{"compound": "bare RuAl (110) substrate", "system": "surface Al atom (bonded to 6 Ru and 4 Al, and to Ru of the adsorbate; level with the adsorbate-free surface's top heavy atom; one of 2 alike) beside reacted RuCp2 (split into C10H9Ru (on Al and Ru) and H (on Ru)), coverage 1.00 per nm²", "method": "r²SCAN+rVV10", "remark": "other products may be lower", "smallest bond length d(Al–Ru) [angstrom]": 2.54, "maximum Al–Ru bond length [angstrom]": 2.64, "d_min(Al–Al) [angstrom]": 2.91, "length of the longest aluminum–aluminum bond [angstrom]": 2.99, "distance from surface Al to the bonded Ru atom of the adsorbate [angstrom]": 2.62}